First-principles data

Crystal; Space group; Case; Method; Remark; tin-119 hyperfine tensor eigenvalue with the smallest absolute value [MHz]; A(¹¹⁹Sn) principal value (middle in magnitude) [MHz]; tin-119 hyperfine tensor eigenvalue with the largest absolute value [MHz]
zinc-blende SiGe; F4̄3m; V_{Si}–Sn_{Ge} center, an ordered alloy, charge 0, spin 1, about C3v symmetry, nucleus: Sn with 3 Si at 2.69 to 2.70 Å, part of the defect, 3.12 Å from the atom with the most spin; DFT-HSE06; "the ground state is unsure; probably depends on the cell's size; the isotropic part lacks core polarization"; 291; 291; 307
rutile stannic oxide; -; Zn_{Sn}, charge +1, spin 3/2, about Cs symmetry, nucleus: Sn with 6 O at 2.03 to 2.07 Å, 4.71 Å from the atom with the most spin, mean of 2 alike; DFT-HSE06; "a lower, rearranged state exists; the isotropic part lacks core polarization"; 7.09; 7.31; 7.54